Computed values

PET-OMat-S (machine-learned potential) gives MgSc7 (P-6m2, #187) (+1.2% biaxial strain in the (0001) plane) an energy difference ΔE with respect to the unstrained lattice of 2.151 meV atom⁻¹ and a mean biaxial stress (tension positive) of 1.149 GPa.
MACE-MPA-0 (machine-learned potential) predicts that vanadium(II) fluoride (P4_2/mnm, #136) (+0.5% biaxial strain in the (001) plane) has an energy difference ΔE with respect to the unstrained lattice of 0.215 meV atom⁻¹ and a mean biaxial stress (tension positive) of 0.513 GPa.
rigid-ion Morse (force field) predicts that BST50 (Pmm2, #25) (+1.5% uniaxial strain along [100]) (remark: doubtful) has an energy difference ΔE with respect to the unstrained lattice of 1.219 meV atom⁻¹ and a uniaxial normal stress (compression negative) of 2.065 GPa.
rev-vdW-DF2 gives WMoTe4 (Cm, #8) (+1.6% uniaxial strain along [010], other dimensions held) an energy difference ΔE with respect to the unstrained lattice of 2.418 meV atom⁻¹ and a uniaxial normal stress (compression negative) of 1.920 GPa.
DFT (PBE) gives SiGeC14 (Imm2) (-1.5% biaxial strain in the (001) plane) (remark: doubtful) an energy difference ΔE with respect to the unstrained lattice of 8.265 meV atom⁻¹.
DFT (PBE) gives mercury (P6/mmm, #191) (+1.6% uniaxial strain along [0001]) an energy difference ΔE with respect to the unstrained lattice of 0.463 meV atom⁻¹ and a uniaxial normal stress (compression negative) of 0.308 GPa.
DFT-LDA predicts that a sheet of VTe2 (+2% biaxial strain in its plane) (remark: doubtful) has an energy difference ΔE with respect to the unstrained lattice of 6.167 meV atom⁻¹.
rev-vdW-DF2 gives Sc2Ge2Te5 (P-3m1, #164) (-1.6% biaxial strain in the (0001) plane) an energy difference ΔE with respect to the unstrained lattice of 4.075 meV atom⁻¹ and a mean biaxial stress (tension positive) of -1.415 GPa.